Crystal & Symmetry & Functional & Result \\
\hline
Rb2HgF4 & I4/mmm & DFT-HSE06 & computed min. direct gap 5.23 eV; bandgap calculated with spin–orbit coupling (SOC) 3.50 eV; computed spin-orbit-corrected direct band-gap energy 5.11 eV \\
RbNaPH & No. 156 & DFT-HSE06 & computed min. direct gap 2.16 eV; bandgap calculated with spin–orbit coupling (SOC) 1.89 eV \\
AmTeO5 & No. 2 & DFT-HSE06 & computed min. direct gap 2.44 eV \\
Cs2HgFeBr6 & No. 139 & DFT-HSE06 & computed min. direct gap 2.07 eV; bandgap calculated with spin–orbit coupling (SOC) 1.87 eV \\
Ba5Co5O13F & No. 9 & DFT-HSE06 & computed min. direct gap 2.00 eV \\
SrZnF6 & P-1 & DFT-HSE06 & computed min. direct gap 2.34 eV \\
C12H9N3O2S & No. 2 & DFT-HSE06 & computed min. direct gap 3.93 eV; bandgap calculated with spin–orbit coupling (SOC) 3.85 eV \\
Ca3Sn2S7 & No. 173 & r2SCAN+rVV10 & computed min. direct gap 1.83 eV; bandgap calculated with spin–orbit coupling (SOC) 1.83 eV \\
CsYGeS3 & No. 11 & DFT-HSE06 & computed min. direct gap 1.86 eV; bandgap calculated with spin–orbit coupling (SOC) 1.73 eV \\
Rb2K2IrO4 & No. 12 & DFT-HSE06 & computed min. direct gap 2.37 eV \\
NaBaBS3 & C2/m & DFT-HSE06 & computed min. direct gap 3.48 eV; bandgap calculated with spin–orbit coupling (SOC) 3.25 eV \\
K2Ni2TeO6 & No. 12 & DFT-HSE06 & computed min. direct gap 4.19 eV; bandgap calculated with spin–orbit coupling (SOC) 4.19 eV \\